When SrGa2Se2Te2 (Cccm) is calculated with r2SCAN+SOC, the effective mass of electrons is 0.34 m_e.

When CaMgSe2 (No. 166) is calculated with SevenNet-l3i5 (machine-learned potential) (remark: without LO-TO splitting), the highest-frequency Γ mode without LO–TO splitting is 263 cm^-1.

We ran HSE06 hybrid DFT on Cd4S2SeTe (No. 38) and found that its calculated energy band gap is 1.20 eV.

We ran HSE06 hybrid DFT on CsKRb2Te2 (No. 164) and found that its calculated lowest direct bandgap is 2.433 eV.

When La2Y2BiSb (No. 74) is calculated with PET-MAD-S 1.6 (machine-learned potential), the formation enthalpy is -0.94 eV/atom.

We ran HSE06 hybrid DFT on Pb5Se4Te (No. 166) (-2% biaxial strain parallel to (0001)) and found that its (0001) out-of-plane strain is 1.999 %.

In experiments on AgAlO2 (orthorhombic β, Pna21), the band gap is 2.95 eV. We ran HSE03 on AgAlO2 (No. 156) and found that its calculated energy band gap is 2.46 eV.

When HfZr4Se10 (No. 164) (+1% strain applied along the [11-20] axis) is calculated with rVV10, the E(ε) − E(0) is 0.793 meV per atom and the uniaxial normal stress (compression negative) is 0.971 GPa.

We ran MACE-MPA-0 (machine-learned potential) on Ba2Ca2SiGeS8 (Pm) (remark: without LO-TO splitting) and found that its highest-frequency Γ mode without LO–TO splitting is 526 cm^-1.

When NiAg3In2 (No. 164) is calculated with HISS, the lowest ω_opt(Γ) (< 0 if imaginary) is 51.80 cm^-1.

When ZrNbAlC (No. 187) is calculated with LDA+SOC (remark: doubtful: it includes the strain energy of another functional's geometry), the formation enthalpy is -0.63 eV/atom.

When HgInPTe (No. 160) (-1.5% biaxial strain parallel to (10-10)) is calculated with HSE12s, the E(ε) − E(0) is 4.286 meV per atom and the ⟨σ_∥⟩ (tension positive) is -1.543 GPa.

When NbGaF6 (No. 149) (under biaxial strain of +1.6% in the (0001) plane, other dimensions fixed) is calculated with r2SCAN meta-GGA (remark: doubtful: it relaxed to a cell whose proportions differ from the given one's by over 8%), the E(ε) − E(0) is 0.514 meV per atom and the ⟨σ_∥⟩ (tension positive) is 0.273 GPa.

We ran r2SCAN meta-GGA on InAlS3 (R3c) and found that its calculated energy band gap is 2.21 eV.

When Y3Au2Ga (P4/mmm) is calculated with HSE12s+SOC, the D(E) averaged from about 0.2 eV below to about 0.2 eV above E_F is 0.461 states/eV per atom, the Voigt–Reuss–Hill shear modulus is 39.34 GPa, the E_Hill is 101.5 GPa, the single-crystal elastic constant C11 is 121.9 GPa, the single-crystal elastic constant C12 is 58.43 GPa and the single-crystal elastic constant C13 is 59.75 GPa.

When La2Al3Ge (No. 187) is calculated with SevenNet-0 (machine-learned potential), the mean atomic volume is 24.6 Å³ per atom.

We ran SevenNet-0 (machine-learned potential) on VW (No. 38) and found that its mean atomic volume is 14.9 Å³ per atom.

We ran rMS-RPBEl on Zr3NiCu2Al3 (No. 189) and found that its D(E) averaged from about 0.2 eV below to about 0.2 eV above E_F is 0.520 states/eV per atom.

When CuInSTe (No. 24) is calculated with LAK, the calculated energy band gap is 0.46 eV.

When hexagonal diamond Si (P63/mmc) (-2% biaxial strain in the (11-20) plane) is calculated with DFT (PBEsol), the lowest ω_opt(Γ) (< 0 if imaginary) is 79.53 cm^-1.

When Pd2Ni (No. 139) (+1% strain applied along the [001] axis) is calculated with HSE06 hybrid DFT, the calculated energy band gap is 0.00 eV.

When Sc3HfZn4 (No. 123) is calculated with vdW-DF3-opt1, the D(E) averaged from about 0.2 eV below to about 0.2 eV above E_F is 0.918 states/eV per atom.

When WPt2Al (No. 123) is calculated with r2SCAN meta-GGA, the mean atomic volume is 14.8 Å³ per atom.

We ran optPBE-vdW on CaYSeS (No. 160) (+1.2% shear, axes [0001] and [1-100]) and found that its D(E) averaged from about 0.2 eV below to about 0.2 eV above E_F is 0.373 states/eV per atom, its mean carrier speed at the Fermi energy is 5.867 10⁵ m/s, its E(ε) − E(0) is 0.619 meV per atom and its shear stress τ is 0.700 GPa.

We ran HSE06 hybrid DFT on Mo4S2Se5Te (P3m1) (remark: doubtful: it includes the strain energy of another functional's geometry) and found that its formation enthalpy is -0.43 eV/atom.

When LuB6 (Pm-3m) is calculated with HSE06 hybrid DFT, the lowest ω_opt(Γ) (< 0 if imaginary) is 71.37 cm^-1.

We ran DFT (PBEsol) on IrNi (P4/mmm) (on the lattice of IrRh) and found that its net magnetic moment μ is 0.00 μB per atom.

When InGa2AlAs4 (No. 25) (-0.8% biaxial strain parallel to (001)) is calculated with DFT (PBEsol), the lowest ω_opt(Γ) (< 0 if imaginary) is 51.06 cm^-1.

We ran r2SCAN meta-GGA on Hf8Ag2CuNi (No. 139) and found that its volumetric mass density is 12.68 g/cm3, its mean nearest-neighbour distance is 2.902 angstrom, its a is 4.480 angstrom, its c-axis lattice parameter is 23.04 angstrom, its average distance between Cu and its 12 nearest neighbours is 2.925 angstrom and its average distance between Ni and its 12 nearest neighbours is 2.925 angstrom.

When Sc2N (No. 186) (+1.2% biaxial strain parallel to (11-20)) is calculated with HSE06 hybrid DFT (remark: without LO-TO splitting), the highest-frequency Γ mode without LO–TO splitting is 461 cm^-1.

Experiment gives unstrained SrS (NaCl structure, Fm-3m) a smallest direct gap of 4.83 eV (2 K, at X). We ran AM05 on rock-salt SrS (No. 225) (+0.8% strain applied along the [111] axis) and found that its calculated lowest direct bandgap is 2.941 eV.

When SrCdBiF (No. 129) (-1% strain applied along the [110] axis) is calculated with DFT (PBEsol), the calculated lowest direct bandgap is 0.396 eV.